Within HSE06+D3(BJ), La2InSbTe6 in #8 is found to have a calculated direct band gap of 1.219 eV and a harmonic mean of the directional hole effective masses of 0.473 m_e. Within M06-HF, GaAl6BN8 in #115 (+2% isotropic strain within the (001) plane) is found to have a calculated direct band gap of 9.683 eV. In2GaN3 (indium gallium nitride) in #156 was studied in PBE0, where its calculated direct band gap equals 1.577 eV. MgZn3S2Se2 in #160 was studied in HSE06, where its calculated direct band gap equals 2.651 eV. Within HSE06, Mg3Cd3Se5Te in #156 is found to have a calculated direct band gap of 1.369 eV. Within HSE03, Sr2AlAsO6 in #225 (+1% [111] uniaxial strain) is found to have a calculated direct band gap of 2.888 eV. Within r2SCAN+rVV10, Hg3Zn3Se5Te in #156 (remark: doubtful: the gap is so narrow that the bands may be crossed or inverted) is found to have a calculated direct band gap of 0.108 eV. AgZn2AlS4 in I-42m was studied in LDA, where its calculated direct band gap equals 1.669 eV. Mg2SeTe in I-42d was studied in LDA, where its calculated direct band gap equals 2.115 eV. K2CaGeO4 in #82 was studied in DD-r2SCANH, where its calculated direct band gap equals 7.220 eV. Hg6SSe5 in #156 (lattice parameters set to Cd6SSe5 values) was studied in HISS, where its calculated direct band gap equals 0.264 eV. Ba2HfS4 (barium hafnium sulfide) in #139 (-0.75% isotropic strain within the (001) plane) was studied in GLLB-SC, where its calculated direct band gap equals 2.135 eV.